Simulation summary

| Formula | Symmetry | Case | experiment | Functional | Remark | ΔE_f [eV/atom] |
|---|---|---|---|---|---|---|
| TaNb2WO8 | Cmm2 | - | - | PBEsol | - | -2.5 |
| Al4TeSeS2 | P3m1 | - | - | PET-OMAD-S+D3(BJ) (machine-learned potential) | - | -0.6 |
| SnGe6Pb | P3m1 | - | - | r2SCAN | - | 0.2 |
| HfCoPtSi2 | I-4m2 | - | - | SevenNet-0 (machine-learned potential) | - | -0.8 |
| ordered Cd0.25Zn0.75O | Cm | - | - | PBE | - | -1.3 |
| ZrGeN2 | P4/mmm | - | - | r2SCAN | - | -0.6 |
| Nb2SnO6 | P-3m1 | - | - | LDA | doubtful: it includes the strain energy of another functional's geometry | -2.6 |
| BaZn2B2 | I4/mmm | - | - | MS2 | doubtful: it includes the strain energy of another functional's geometry | 0.4 |
| Sc2Ge2S5 | P-3m1 | - | - | rev-vdW-DF2 | - | -1.3 |
| VWO4 | Pc | - | - | PBEsol | doubtful: it includes the strain energy of another functional's geometry | -2.2 |
| cubic BaZrO3 | Pm-3m | initial space group R3m | formation enthalpy = -1769 kJ/mol (cubic, 298 K) | PBE | - | -3.3 |
| ZrSi2N4 | I-42d | - | - | MACE-MPA-0 (machine-learned potential) | - | -1.1 |
| CdNiVO4 | Cmcm | - | - | PBE+U | - | -1.7 |
| HfNb3O8 | Pmm2 | - | - | WC | doubtful: it includes the strain energy of another functional's geometry | -2.7 |
| SbGaN2 | P3m1 | - | - | LDA | - | -0.1 |
| L11 PtCo | R-3m | - | PtCo (P4/mmm): formation enthalpy = -26.8 kJ/mol (ordered) | LDA | not the ground state; doubtful: it includes the strain energy of another functional's geometry | 0.1 |